Calculated properties

formula	space group	system	functional	remark	surface energy referenced to the bulk and molecular H₂ [J/m2]
Ge₅Si	#189	(10-11) slab, hydrogen-terminated film, 8.8 Å thick	rev-vdW-DF2	doubtful: it includes the strain energy of another functional's geometry	0.535
GeSi₅	#13	(010) slab, hydrogen-terminated film, 10.9 Å thick	PET-OMat-S (machine-learned potential)	doubtful: the cell's symmetry or starting geometry may have kept it from a lower structure	0.434
ordered Sn₀.₂Ge₀.₈	#88	(100) slab, hydrogen-terminated film, 9.2 Å thick	SevenNet-l3i5 (machine-learned potential)	-	0.526
ordered Sn₀.₂₅Ge₀.₇₅	#25	(110) slab, hydrogen-terminated film, 10.6 Å thick	HSE06	doubtful: it includes the strain energy of another functional's geometry	0.409
Si (silicon)	#12	(001) slab, hydrogen-terminated film, 12.5 Å thick	r²SCAN	-	0.114
Sn₃GeSi₂	#8	(010) slab, hydrogen-terminated film, 4.2 Å thick	HSE06	doubtful: it includes the strain energy of another functional's geometry	0.251
Ge₂Si	#36	(110) slab, hydrogen-terminated film, 11.8 Å thick	MACE-MPA-0 (machine-learned potential)	-	0.234
SnGeSi₄	#119	(100) slab, hydrogen-terminated film, 8.0 Å thick	PET-OMat-S (machine-learned potential)	-	0.118
ordered Sn₀.₅Ge₀.₂₅Si₀.₂₅	#6	(010) slab, hydrogen-terminated film, 10.6 Å thick	PBEsol	-	0.284
Ge (germanium)	#136	(100) slab, hydrogen-terminated film, 11.2 Å thick	PET-MAD-S 1.6+D3(BJ) (machine-learned potential)	-	0.411
ordered Si₀.₅Sn₀.₅	#69	(001) slab, hydrogen-terminated film, 16.4 Å thick	SevenNet-0 (machine-learned potential)	-	0.893
SnGe4Si	Cm	(010) surface, 4.1 Å film, hydrogen-capped	PBEsol	-	0.298